Crystal & Space group & System & Functional & Remark & Result \\
\hline
LiCa2TcH6 & Fm-3m & Mo substituting for Tc, 1 in 4 & PBEsol & - & net μ$_{spin}$ per cell 1 μB; maximum site-projected spin moment 0.370 μB \\
ilmenite TiNiO$_3$ & R$\bar{3}$ & copper-for-nickel substitution, dopant: Cu, 12.5% & PBEsol & not the ground state; doubtful: the cell isn't fully relaxed & net μ$_{spin}$ per cell 13 μB; maximum site-projected spin moment 1.504 μB \\
Sr2AlNbO6 & I4/m & As substituting for O (site 1 of 2), 1 in 24 & r²SCAN & doubtful & net μ$_{spin}$ per cell 1 μB; maximum site-projected spin moment 0.355 μB \\
trigonal Zn$_3$HgS$_2$Se$_2$ & P3m1 & neutral mercury vacancy (next to 4 Se), 48-atom host supercell & optB88-vdW & doubtful & net μ$_{spin}$ per cell 0.135 μB; maximum site-projected spin moment 0.034 μB \\
trigonal Al$_3$In$_3$P$_2$As$_4$ & P3m1 & germanium-for-phosphorus substitution (next to 4 Al), 1 in every 6 substituted & r²SCAN & doubtful: the moment doesn't fit the electron count, so bands are partly filled on this k-mesh & net μ$_{spin}$ per cell 0.556 μB; maximum site-projected spin moment 0.091 μB \\
BaTiO3 & C2221 & Co substituting for Ti (site 1 of 2), 1 in 6 & MVS & doubtful: the moment doesn't fit the electron count, so bands are partly filled on this k-mesh & net μ$_{spin}$ per cell 1.509 μB; maximum site-projected spin moment 1.592 μB \\
tetragonal Al$_5$CoRh$_4$ & P4/mmm & ruthenium-for-cobalt substitution, 1 in every 4 substituted & PBEsol & doubtful & net μ$_{spin}$ per cell 0.195 μB; maximum site-projected spin moment 0.140 μB \\
monoclinic Al$_5$Ga$_5$CdO$_{16}$ & Cm & zinc-for-gallium substitution (site 3 of 4), 1 in every 5 substituted & r²SCAN & - & net μ$_{spin}$ per cell 1 μB; maximum site-projected spin moment 0.215 μB \\
trigonal Bi$_2$Cs$_3$Cl$_9$ & P321 & cadmium-for-bismuth substitution, 1 in every 4 substituted & r²SCAN & doubtful: the moment doesn't fit the electron count, so bands are partly filled on this k-mesh & net μ$_{spin}$ per cell 0.555 μB; maximum site-projected spin moment 0.059 μB \\
rhombohedral Al$_5$GaP$_6$ & R3 & nickel-for-aluminum substitution (site 2 of 3), 1 in every 20 substituted & LDA & doubtful: the moment doesn't fit the electron count, so bands are partly filled on this k-mesh & net μ$_{spin}$ per cell 2.502 μB; maximum site-projected spin moment 0.947 μB \\
tetragonal PuNTe & P4/nmm & antimony-for-tellurium substitution, dopant: Sb, 25% & HSE06+D3(BJ) & - & net μ$_{spin}$ per cell 16.69 μB; maximum site-projected spin moment 3.983 μB \\
trigonal CoRu$_2$ & P$\bar{3}$m1 & iron-for-ruthenium substitution, 1 in every 18 substituted & r2SCAN+rVV10 & doubtful & net μ$_{spin}$ per cell 23.46 μB \\
monoclinic SnPbO$_3$ & C2/c & nitrogen-for-oxygen substitution (site 1 of 3), 1 in every 24 substituted & r2SCAN+rVV10 & - & net μ$_{spin}$ per cell 1 μB; maximum site-projected spin moment 0.613 μB \\
hexagonal InGaO3 & P63/mmc & Pb substituting for In, 16.7% Pb & HSE06 & doubtful & net μ$_{spin}$ per cell 0.500 μB; maximum site-projected spin moment 0.167 μB \\
monoclinic AlIn$_2$P$_2$Sb & Cm & tin-for-antimony substitution, 1 in every 5 substituted & mBJ & doubtful & net μ$_{spin}$ per cell 0.500 μB; maximum site-projected spin moment 0.166 μB \\
InAl3P2As2 & P3m1 & neutral As vacancy (next to 3 Al and 1 In), 72-atom cell & PBEsol & doubtful: the moment doesn't fit the electron count, so bands are partly filled on this k-mesh & net μ$_{spin}$ per cell 0.750 μB; maximum site-projected spin moment 0.061 μB \\
W3MoS7Se & Pm & neutral W interstitial, 24-atom cell & optB88-vdW & doubtful & net μ$_{spin}$ per cell 0.129 μB; maximum site-projected spin moment 0.041 μB \\
Ba2ScAsO6 & Fm-3m & F substituting for O, 1 in 24 & r2SCAN+rVV10 & - & net μ$_{spin}$ per cell 1 μB; maximum site-projected spin moment 0.189 μB \\
delafossite CuScO$_2$ & R$\bar{3}$m & iron-for-copper substitution, 1 in every 7 substituted & HSE06 & - & net μ$_{spin}$ per cell 3 μB; maximum site-projected spin moment 3.082 μB \\
orthorhombic ScUS$_3$ & Cmcm & manganese-for-scandium substitution, 1 in every 6 substituted & HSE06 & - & net μ$_{spin}$ per cell 21.49 μB; maximum site-projected spin moment 4.220 μB \\
orthorhombic Ba$_2$SiS$_4$ & Ama2 & antimony-for-silicon substitution, 1 in every 4 substituted & PBEsol & - & net μ$_{spin}$ per cell 1 μB; maximum site-projected spin moment 0.213 μB \\
Ag4TeO4S & P213 & Fe substituting for Ag (6-fold site), 1 in 16 & OFR2 & doubtful: the moment doesn't fit the electron count, so bands are partly filled on this k-mesh & net μ$_{spin}$ per cell 3.25 μB; maximum site-projected spin moment 3.030 μB \\
rhombohedral AuRb$_2$Cl & R$\bar{3}$m & neutral chlorine vacancy, 28-atom host supercell & optB86b-vdW & doubtful: the moment doesn't fit the electron count, so bands are partly filled on this k-mesh & net μ$_{spin}$ per cell 0.752 μB; maximum site-projected spin moment 0.007 μB \\
clinopyroxene MgGeO3 & C2/c & Au substituting for Mg (site 2 of 2), 12.5% Au & PBEsol & - & net μ$_{spin}$ per cell 1 μB; maximum site-projected spin moment 0.473 μB \\